{"formula": "orthorhombic TiMo₁₅", "sg": "Cmmm", "xc": "r2SCAN", "formation energy [eV/atom]": -0.05}
{"formula": "trigonal BaNpTcO₆", "sg": "P312", "xc": "r²SCAN+U", "formation energy [eV/atom]": -2.69}
{"formula": "orthorhombic YbOsB₄", "sg": "Pbam", "xc": "r2SCAN", "formation energy [eV/atom]": -0.58}
{"formula": "tetragonal Co₅PdPt₂", "sg": "I4/mmm", "xc": "r2SCAN", "formation energy [eV/atom]": -0.04}
{"formula": "Y5Ag2In", "sg": "I4/mcm", "xc": "r2SCAN", "formation energy [eV/atom]": -0.32}
{"formula": "tetragonal VIrPt₂", "sg": "P4/mmm", "xc": "r2SCAN", "formation energy [eV/atom]": -0.47}
{"formula": "orthorhombic K₃PuO₄", "sg": "Cmmm", "xc": "r2SCAN", "formation energy [eV/atom]": -2.34}
{"formula": "quadruple perovskite CaCu₃Mn₄O₁₂", "xc": "r²SCAN+U", "formation energy [eV/atom]": -1.73}
{"formula": "Hf2Ti4Au3C3", "sg": "C2/c", "xc": "r2SCAN", "formation energy [eV/atom]": -0.77}
{"formula": "SrCu7F12", "sg": "Im-3", "xc": "r2SCAN", "formation energy [eV/atom]": -1.89}
{"formula": "tetragonal BaAgCu₂F₈", "sg": "I4̄", "xc": "r2SCAN", "formation energy [eV/atom]": -2.23}
{"formula": "PtAu2F6", "sg": "P21/c", "xc": "r²SCAN+rVV10", "formation energy [eV/atom]": -1.11}
{"formula": "C10H10CdCl2N2S2", "sg": "C2/c", "xc": "r²SCAN+rVV10", "formation energy [eV/atom]": -0.19}
{"formula": "orthorhombic EuEr₂S₄", "sg": "Pnma", "xc": "r2SCAN", "formation energy [eV/atom]": -2.46}
{"formula": "Cs2Bi2Al2O7", "sg": "P-3m1", "xc": "r2SCAN", "formation energy [eV/atom]": -2.21}
{"formula": "orthorhombic ScWB₃", "sg": "Cmcm", "xc": "r2SCAN", "formation energy [eV/atom]": -0.73}
{"formula": "OsO2", "sg": "Pa-3", "xc": "r2SCAN", "formation energy [eV/atom]": -0.97, "experiment": "OsO2 (P42/mnm): formation enthalpy -70.4 kcal/mol (298 K)"}
{"formula": "tetragonal Y₂Rh₃PdGe₄", "sg": "P4̄m2", "xc": "r2SCAN", "formation energy [eV/atom]": -0.87}
{"formula": "orthorhombic NpPuTe₆", "sg": "Amm2", "xc": "r²SCAN+rVV10", "formation energy [eV/atom]": -0.96}
{"formula": "monoclinic zinc dichloride", "sg": "P2₁/c", "xc": "r²SCAN+rVV10", "formation energy [eV/atom]": -1.42, "experiment": "ZnCl2 (tetragonal): formation enthalpy -415.1 kJ/mol (298 K)"}
{"formula": "triclinic C₂₈H₂₆CuN₄O₆", "sg": "P1̄", "xc": "r²SCAN+rVV10", "formation energy [eV/atom]": -0.22}
{"formula": "tetragonal Mg₂Pt₅B", "sg": "I4mm", "xc": "r2SCAN", "formation energy [eV/atom]": -0.67}
{"formula": "tetragonal La₂MgPd₄Si₃", "sg": "P4̄m2", "xc": "r2SCAN", "formation energy [eV/atom]": -0.90}
{"formula": "tetragonal LaMnFeC₂", "sg": "I4̄m2", "xc": "r2SCAN", "formation energy [eV/atom]": -0.14}